formula & case & theory & remark & result \\
\hline
an O vacancy with added N near the interface of amorphous Al2O3 on amorphous InGa3Zn2O8 & 5.2 Å into the amorphous Al2O3 from interface 1 & DFT-HSE06 & one site in one model; a lower structure may be missing; not checked against measurements & passivation reaction energy (negative if exothermic) exchanging atoms with N2 molecules (Fermi level at mid-gap of amorphous InGa3Zn2O8) 2.45 eV; passivation reaction energy (negative if exothermic) from NH3, releasing 3/2 H2 (Fermi level at mid-gap of amorphous InGa3Zn2O8) 3.57 eV \\
V_O–N complex near the a-Al$_{2}$O$_{3}$/bixbyite In$_{2}$O$_{3}$(001) interface & at a depth of 2.4 Å from interface 1 in bixbyite In$_{2}$O$_{3}$ & HISS & one site in one model; not checked against measurements & passivation reaction energy (negative if exothermic) exchanging atoms with N2 molecules (Fermi level at mid-gap of bixbyite In2O3) 3.16 eV; passivation reaction energy (negative if exothermic) from NH3, releasing 3/2 H2 (Fermi level at mid-gap of bixbyite In2O3) 4.38 eV \\
an O vacancy with added N near the interface of amorphous HfO2 on amorphous InGaZn4O7 & 0.9 Å into the amorphous InGaZn4O7 from interface 2 & DFT-r2SCAN & one site in one model; includes a wider rearrangement of the stack; not checked against measurements & passivation reaction energy (negative if exothermic) exchanging atoms with N2 molecules (Fermi level at mid-gap of amorphous InGaZn4O7) -1.31 eV; passivation reaction energy (negative if exothermic) from NH3, releasing 3/2 H2 (Fermi level at mid-gap of amorphous InGaZn4O7) -0.33 eV \\
V_O + N near the interface of a-Al$_{2}$O$_{3}$ on a-InGaZnO$_{4}$ & 0.6 Å deep in a-Al$_{2}$O$_{3}$, measured from interface 1 & HISS & one site in one model; a lower structure may be missing; includes a wider rearrangement of the stack; not checked against measurements & passivation reaction energy (negative if exothermic) exchanging atoms with N2 molecules (Fermi level at mid-gap of amorphous InGaZnO4) 3.52 eV; passivation reaction energy (negative if exothermic) from NH3, releasing 3/2 H2 (Fermi level at mid-gap of amorphous InGaZnO4) 4.75 eV \\
an O vacancy with added N near the interface of amorphous SiO2 on amorphous InGaZnO4 (model 2) & 3.2 Å into the amorphous InGaZnO4 from interface 1 & HISS & one site in one model; a nearby site is lower; a lower state of another sort isn't counted; a lower structure may be missing; not checked against measurements & passivation reaction energy (negative if exothermic) exchanging atoms with N2 molecules (Fermi level at mid-gap of amorphous InGaZnO4) 2.21 eV; passivation reaction energy (negative if exothermic) from NH3, releasing 3/2 H2 (Fermi level at mid-gap of amorphous InGaZnO4) 3.44 eV \\